orthorhombic ordered Sn0.5Ge0.5O2 (Pnc2)
functional: DFT-r2SCAN
lattice constant a: 5.007 Å
lattice constant b: 4.558 Å
lattice constant c: 5.541 Å
density: 6.705 g/cm³
mean distance to the nearest neighbour: 1.894 Å